DFT results

Ag2CsF3 (#71) by PET-MAD-S 1.6 (machine-learned potential) => formation energy -1.72 eV/atom